First-principles data

InGaZnO$_4$ in the amorphous state, Ga atom (bonded to 4 O; 3.71 Å from the defect) at an O vacancy holding one H (charge +1; as H on metal; the missing O was bonded to 2 In and 1 Ga; nearest metals Ga at 1.8 Å, In at 2.2 Å, In at 3.0 Å, Ga at 3.7 Å and Ga at 3.7 Å); HSE06 on r2SCAN geometries (remark: such values missed their lab check; a learned potential made the glass); quadrupole coupling C_Q of ⁷¹Ga -9.8 MHz